{"formula": "low-density amorphous InGaZnO4 (4.75 g/cm³)", "case": "O atom (neighbours Ga at 1.88 Å (which has 4 O), Ga at 2.03 Å (5 O), In at 2.22 Å (5 O), In at 2.27 Å (5 O)), defect-free, quenched sample 3, 1 eV broadening, energy scale calibrated to ZnO's measured peak", "xc": "r2SCAN with half a core hole", "remark": "such values missed their lab check; a learned potential made the glass", "onset of the O K-edge absorption (where the cross-section reaches 0.25 Mb) [eV]": 532.01, "centroid of the O K-edge absorption (over 528 to 548 eV) [eV]": 539.19, "peak energy of the O K-edge absorption (1st of 5 peaks) [eV]": 534.1, "peak energy of the O K-edge absorption (2nd of 5 peaks) [eV]": 536.4, "peak energy of the O K-edge absorption (3rd of 5 peaks) [eV]": 538.5, "peak energy of the O K-edge absorption (4th of 5 peaks) [eV]": 540.4}